Task: estimate the r²SCAN result for the (001) surface of LuGa2 [Imma] (ending in Lu over 2 Ga).
Answer: work function 3.09 eV

Task: estimate the r2SCAN+rVV10 with HSE06 band edges result for substitutional nitrogen on the selenium site (N_Se) in rhombohedral ScSbSe₃ [R3m] (site 3a at 0 0 0.38, in the growth that favours it most).
Answer: defect formation energy E^f for a mid-gap Fermi level 1.52 eV

Q: What does r2SCAN with HSE06 band edges give for substitutional samarium on the calcium site (Sm_Ca) in tetragonal CaMg₃SiN₄ [I4₁/a] (in the growth that favours it most) (remark: further charges may be stable)?
A: The charge-state +1 formation energy (EF at the VB maximum) is -2.00 eV, the charge-state 0 formation energy (EF at the VB maximum) is 1.18 eV, the charge-state -1 formation energy (EF at the VB maximum) is 5.44 eV and the charge-state -2 formation energy (EF at the VB maximum) is 9.53 eV.

Q: What does r²SCAN give for the (101) surface of Hf2Pt2InSb [I-42d] (ending in half a plane of Pt over HfSb, from the bulk band edges)?
A: The ionization energy is 4.38 eV.